DFT results

formula; space group; functional; CIE L*; colour parameter a*; b*; CIELAB chroma C*
BaSr2; R-3m; DFT (r2SCAN); 79; -2; -4; 4
LaAlSi; #119; DFT (r2SCAN); 75; 2; 3; 4
LaScIr₄; #216; DFT (r2SCAN); 86; 3; -3; 4
SrPt₂Sn₂; #12; DFT (r2SCAN); 79; -1; 18; 18
Ca₂Ag₄ZnGa₃; #115; DFT (r2SCAN); 91; -1; 6; 6
LaRhSe; #156; DFT (r2SCAN); 74; 1; 9; 9
Pd₈Ga₂Te; #12; DFT (r2SCAN); 79; 0.00; 5; 5
Pd₃Pt₃Ag₂; #12; DFT (r2SCAN); 86; 1; 4; 4
Li₂BaSi; #59; DFT (r2SCAN); 72; -1; -2; 2
BaPtGe; #62; DFT (r2SCAN); 72; 3; 8; 8
SrInBi; #62; r2SCAN+rVV10; 76; -3; -1; 3
CaAu7Ga2Sn2; Cmmm; DFT (r2SCAN); 88; 0.00; 0.00; 1